First-principles data

[PBEsol on r2SCAN+rVV10 geometries] perovskite BaTiO3 with 1 substitutional Y_Ti and 1 interstitial H in 8 formula units, most stable configuration found, fully relaxed, P1 symmetry, pseudocubic a ≤ b ≤ c (remark: not checked against measurements): ⟨Z*_aa⟩ of Y = 4.80 e, ⟨Z*_bb⟩ of Y = 4.99 e, mean Y Born charge Z* parallel to the c axis = 4.93 e, ⟨Z*_aa⟩ of O = -2.85 e, ⟨Z*_bb⟩ of O = -2.80 e, mean O Born charge Z* parallel to the c axis = -2.67 e